{"compound": "4H-SiC", "space_group": "P63mc, No. 186", "system": "Si-vacancy-assisted migration of Si-site Se, path: the lowest for long-range travel within one plane, charge +1", "method": "DD-r²SCAN", "remark": "a rival form or path lies close; not checked against measurements", "ΔV_m (> 0 if the migration barrier rises under compression) [Å³]": 10.4}